Simulation summary

Cu₇Zn₄Ga in P-1 | r2SCAN | 3d-projected local density of states at the Fermi level per eV per copper atom 0.082 | 3d-projected local density of states at the Fermi level per eV per zinc atom 0.009 | 4s-projected local density of states at the Fermi level per eV per gallium atom 0.078 | 4p-projected local density of states at the Fermi level per eV per gallium atom 0.39